Compound  Space group  Method  Result
Nb₃Ag₅  C2/m  r2SCAN  density 9.62 g/cm³; energy above competing phases 21 meV/atom; cohesive energy 4.18 eV/atom; states at Fermi level 0.69 per eV per atom
Pd₂HfTaSe₆  C2/m  r2SCAN+rVV10  density 7.54 g/cm³; energy above competing phases 63 meV/atom; cohesive energy 4.88 eV/atom; states at Fermi level 0.13 per eV per atom
GeS₂ (germanium(IV) sulfide)  Pnma  r2SCAN+rVV10  theoretical least direct gap 1.65 eV
Sn₂TcO₆  P-31m  r2SCAN  net moment 0.00 μB/atom